Computed values

Calculations on Bi on Pb's site in Pb2(BO3)Br (space group P321) with r2SCAN with HSE06 band edges (remark: further charges may be stable) yield a transition level above valence band (+1/-1) of 3.18 eV and a transition level below conduction band (+1/-1) of 1.10 eV.
With hybrid DFT (HSE06), we obtain for a Sr atom occupying an Ag lattice site (Sr$_{\mathrm{Ag}}$) in BaAgSF (space group P4/nmm, no. 129) (remark: further charges may be stable) a transition level above valence band (+1/0) of 2.50 eV and a transition level below conduction band (+1/0) of 0.02 eV.
With hybrid DFT (HSE06), we obtain for a S atom occupying a P lattice site (S$_{\mathrm{P}}$) in ZnSnP$_{14}$ (space group Pnma, no. 62) (Wyckoff position 8d at (0.14, 0.05, 0.12)) a transition level above valence band (+1/0) of 1.50 eV, a transition level below conduction band (+1/0) of 0.39 eV, a transition level above valence band (0/-1) of 1.51 eV and a transition level below conduction band (0/-1) of 0.38 eV.
Calculations on a Sb atom occupying a Ge lattice site (Sb$_{\mathrm{Ge}}$) in Be$_{2}$SnGeP$_{4}$ (space group I$\bar{4}$, no. 82) with r2SCAN with HSE06 band edges (remark: further charges may be stable) yield a transition level above valence band (+1/0) of 1.32 eV and a transition level below conduction band (+1/0) of 0.31 eV.
Calculations on a native Y interstitial (Y$_{\mathrm{i}}$) in Y$_{3}$BiO$_{3}$ (space group C2/m, no. 12) with hybrid DFT (HSE06) (remark: further charges may be stable) yield a transition level above valence band (0/-2) of 0.17 eV and a transition level below conduction band (0/-2) of 0.54 eV.
With hybrid DFT (HSE06), we obtain for an Al atom occupying a Mg lattice site (Al$_{\mathrm{Mg}}$) in Sr$_{3}$Mg$_{2}$Cu$_{2}$As$_{4}$ (space group P$\bar{3}$m1, no. 164) a transition level above valence band (+1/0) of 0.96 eV and a transition level below conduction band (+1/0) of 0.04 eV.
With r2SCAN with HSE06 band edges, we obtain for a Cl atom occupying an O lattice site (Cl$_{\mathrm{O}}$) in orthorhombic WO$_{3}$ (space group Pbcn, no. 60) (Wyckoff position 8d at (0.22, 0.49, 0.01)) (remark: further charges may be stable) a transition level above valence band (+1/0) of 2.88 eV and a transition level below conduction band (+1/0) of 0.00 eV.
Calculations on a P atom occupying a Si lattice site (P$_{\mathrm{Si}}$) in Al$_{4}$SiO$_{8}$ (space group C2/m, no. 12) with r2SCAN with HSE06 band edges yield a transition level above valence band (+1/0) of 4.87 eV, a transition level below conduction band (+1/0) of 1.76 eV, a transition level above valence band (0/-1) of 4.96 eV and a transition level below conduction band (0/-1) of 1.67 eV.
With hybrid DFT (HSE06), we obtain for the H interstitial (H$_{\mathrm{i}}$) in t-ZrO$_{2}$ a transition level above valence band (+1/-1) of 4.07 eV and a transition level below conduction band (+1/-1) of 1.64 eV.
With DD-RSH-CAM, we obtain for a B-on-Se antisite (B$_{\mathrm{Se}}$) in Cs$_{3}$B$_{6}$H$_{12}$Se$_{4}$Br (space group P6$_{3}$mc, no. 186) a transition level above valence band (-2/-3) of 7.09 eV and a transition level below conduction band (-2/-3) of 0.04 eV.
With r2SCAN+rVV10 with HSE06 band edges, we obtain for Mo vacancy in 2H-MoSe2 (space group P63/mmc) (remark: The perfect crystal gains by a distortion that a defect or a carrier set off in another calculation, so it is probably unstable at 0 K, and these numbers are for the undistorted form) a transition level above valence band (-2/-3) of 1.28 eV and a transition level below conduction band (-2/-3) of 0.19 eV.
Calculations on a N atom occupying a Se lattice site (N$_{\mathrm{Se}}$) in YCuSe$_{2}$ (space group C2/m, no. 12) (Wyck. 4i, x/a = 0.38, y/b = 0, z/c = 0.71) with r2SCAN with HSE06 band edges yield a transition level above valence band (0/-1) of 0.04 eV and a transition level below conduction band (0/-1) of 1.93 eV.